First-principles data

| crystal | symmetry | case | method | volume [Å3/atom] |
|---|---|---|---|---|
| TiCr₅Ga₂ | P-4m2 | - | PET-OMat-S (machine-learned potential) | 12.7 |
| LaCoNb₂O₇Br | P4/mmm | under biaxial strain of -1.5% in the (001) plane | GGA-PBEsol | 14.4 |